Computed values

With r²SCAN+rVV10, we obtain for monoclinic NbFeO$_{4}$ in C2/m, monoclinic a shear modulus of 60 GPa and a Young's modulus of 162 GPa. Calculations on rhombohedral Al$_{2}$S$_{3}$ in R-3c, rhombohedral with r²SCAN+rVV10 yield a shear modulus of 60 GPa and a Young's modulus of 153 GPa. Calculations on orthorhombic Zr$_{2}$HfN$_{3}$ in Immm, orthorhombic with r2SCAN meta-GGA yield a shear modulus of 161 GPa and a Young's modulus of 402 GPa. Calculations on pyrite-type RuS$_{2}$ with r2SCAN meta-GGA yield a shear modulus of 132 GPa and a Young's modulus of 319 GPa. With r2SCAN meta-GGA, we obtain for monoclinic IrCoCa$_{2}$O$_{6}$ in P2$_{1}$/c, monoclinic a shear modulus of 70 GPa and a Young's modulus of 183 GPa. With r²SCAN+rVV10, we obtain for tetragonal Al$_{7}$MgBa$_{2}$ in P-4m2, tetragonal a shear modulus of 40 GPa and a Young's modulus of 95 GPa. With r2SCAN meta-GGA, we obtain for FeIr3 in Pm-3m a shear modulus of 162 GPa and a Young's modulus of 412 GPa. Calculations on Zn(NO3)2·2H2O in P21/c with r²SCAN+D4 yield a shear modulus of 17 GPa and a Young's modulus of 43 GPa.